Calculated properties

| Crystal | Symmetry | Case | Method | Remark | Result |
|---|---|---|---|---|---|
| ScAl3 | Pm-3m | free-standing (100) slab, 0.61 nm thick,, 3 atomic planes, Al termination on each side, ordered F adsorption on the top surface at 6 atoms nm⁻², [011] transport at 300 K | RPBE on rescaled r2SCAN geometries | not checked against measurements | ballistic conductance per unit width 5.00 G₀/nm; ballistic Landauer conductance per cross-sectional area G/A 0.625 ×10¹⁵ S/m²; ballistic conductance per unit area relative to bulk 1.11; CRTA conductivity divided by the bulk value at identical τ 0.916; ballistic conductance relative to the clean film along the same crystal direction 0.874 |
| NbAs | I41md | free-standing 1.18 nm thick (001) film, 8 atomic layers, unlike faces with the top one Nb-terminated, with 8.3 Cl atoms/nm² adsorbed in an ordered layer on the top face, 300 K, current along the less conductive in-plane <100> axis | PBEsol + non-self-consistent spin-orbit coupling on rescaled r2SCAN geometries | not checked against measurements | ballistic conductance per unit width 3.92 G₀/nm; ballistic Landauer conductance per cross-sectional area G/A 0.260 ×10¹⁵ S/m²; ballistic conductance per unit area relative to bulk 5.59; CRTA conductivity divided by the bulk value at identical τ 3.75 |
| Cu | Fm-3m | free-standing (100) slab, 0.72 nm thick,, thickness: 4 atomic layers, top-side adsorbate: ordered O at 7.8 atoms/nm², temperature: 300 K, transport direction: [011] | RPBE on rescaled r2SCAN geometries | not checked against measurements | ballistic conductance per unit width 7.42 G₀/nm; ballistic Landauer conductance per cross-sectional area G/A 0.783 ×10¹⁵ S/m²; ballistic conductance per unit area relative to bulk 0.700; CRTA conductivity divided by the bulk value at identical τ 0.545; ballistic conductance relative to the clean film along the same crystal direction 0.694 |
| CoAl | Pm-3m | free-standing 3.99 nm thick (110) film, 20 atomic layers, 300 K, current along [001] | r2SCAN on rescaled PBEsol geometries | not checked against measurements | ballistic electrical conductance per unit width with a rigid -0.2 eV shift of the Fermi level 22.0 G₀/nm; ballistic electrical conductance per unit width with a rigid -0.1 eV shift of the Fermi level 23.2 G₀/nm; ballistic electrical conductance per unit width with a rigid +0.1 eV shift of the Fermi level 26.4 G₀/nm; ballistic electrical conductance per unit width with a rigid +0.2 eV shift of the Fermi level 34.3 G₀/nm |
| AlNi | Pm-3m | free-standing (111) slab, 1.07 nm thick,, 13 atomic planes, Al termination on each side, ordered Cl adsorption on the top surface at 7.1 atoms nm⁻², [1-21] transport at 300 K | RPBE on rescaled r2SCAN geometries | not checked against measurements | ballistic conductance per unit width 9.61 G₀/nm; ballistic Landauer conductance per cross-sectional area G/A 0.681 ×10¹⁵ S/m²; ballistic conductance per unit area relative to bulk 0.671; CRTA conductivity divided by the bulk value at identical τ 0.547; ballistic conductance relative to the clean film along the same crystal direction 0.971 |
| TaN | P-6m2 | free-standing (10-10) slab, 0.76 nm thick,, thickness: 6 atomic layers, surfaces: nonequivalent, top termination: Ta, temperature: 300 K, current direction: [1-210] | PBEsol on rescaled r2SCAN geometries | not checked against measurements | ballistic electrical conductance per unit width with a rigid -0.2 eV shift of the Fermi level 6.29 G₀/nm; ballistic electrical conductance per unit width with a rigid -0.1 eV shift of the Fermi level 6.13 G₀/nm; ballistic electrical conductance per unit width with a rigid +0.1 eV shift of the Fermi level 6.74 G₀/nm; ballistic electrical conductance per unit width with a rigid +0.2 eV shift of the Fermi level 7.47 G₀/nm |
| RhAl | Pm-3m | free-standing 0.45 nm thick (100) film, 3 atomic layers, both faces Al-terminated, 300 K, current along [010] | RPBE on rescaled r2SCAN geometries | not checked against measurements; the relaxation wasn't fully converged; functionals differ widely on its moments | ballistic conductance per unit width 6.55 G₀/nm; ballistic Landauer conductance per cross-sectional area G/A 1.12 ×10¹⁵ S/m²; ballistic conductance per unit area relative to bulk 2.34; CRTA conductivity divided by the bulk value at identical τ 1.72; ratio of majority-spin to total ballistic conductance 56 % |
| Ir | Fm-3m | free-standing (100) slab, 4.04 nm thick,, 21 atomic layers thick, [001] transport direction, T = 300 K | PBEsol + non-self-consistent spin-orbit coupling on rescaled r2SCAN geometries | not checked against measurements; a lower magnetic state may have been missed | ballistic electrical conductance per unit width with a rigid -0.2 eV shift of the Fermi level 81.4 G₀/nm; ballistic electrical conductance per unit width with a rigid -0.1 eV shift of the Fermi level 82.8 G₀/nm; ballistic electrical conductance per unit width with a rigid +0.1 eV shift of the Fermi level 83.4 G₀/nm; ballistic electrical conductance per unit width with a rigid +0.2 eV shift of the Fermi level 83.3 G₀/nm |